First-principles data

PBEsol predicts that Al$_3$Cd$_2$VZn (space group #12) has an average distance from the Al site to its 10 nearest neighbors of 2.780 Å.